Computed values

- GeC (germanium carbide) (No. 136): DD-r2SCANH computed band gap 3.2 eV
- La2IrAg (P21/m): r2SCAN+rVV10 density of states within about 0.4 eV of the Fermi level 0.698 states/eV per atom
- Si4 Ti3 Zr1 (No. 8), under uniaxial strain of +2% in the [100] direction: SG4 volume 15 Å³ per atom
- Mo3 Ru1 W2 (No. 123): SOGGA11 computed band gap 0.0 eV
- Ga1 N3 Sc2 (No. 47): DFT-r2SCAN formation energy -1.5 eV per atom
- As2 Cu1 Pd1 Sr2 (No. 187): DFT-PBEsol (remark: doubtful: two programs disagree under PBEsol) Drude plasma energy (along c) 0.150 eV, resistivity times mean free path, ρλ (along c) 15770 10⁻¹⁶ Ω m²
- Hg1 Zr5 (No. 123): MACE-MPA-0 (machine-learned potential) lowest optical phonon at the zone centre (negative if imaginary) 52.93 cm⁻¹
- Au1 Pd2 Sc3 (No. 123): DFT-HSE06 computed band gap 0.0 eV